A metal with a share of the trapped electrons at an O vacancy (charge 0) in a-InGaZnO4 model prepared by cooling at 270 K/ps was studied in r²SCAN (remark: such values missed their lab check; a learned potential made the glass; some sites aren't minima in HSE06; some sites include a lasting rearrangement of the glass), where its average absolute value of e²qQ/h (C_Q) for ⁶⁷Zn at 11 such sites occupied by zinc equals 25.1 MHz, its minimum magnitude of the ⁶⁷Zn quadrupolar coupling constant C_Q over 11 sites where that atom is Zn equals 9.9 MHz, its maximum magnitude of the ⁶⁷Zn quadrupolar coupling constant C_Q over 11 sites where that atom is Zn equals 46.6 MHz and its 1σ dispersion in the magnitude of C_Q (e²qQ/h) for ⁶⁷Zn over 11 zinc sites equals 12.5 MHz.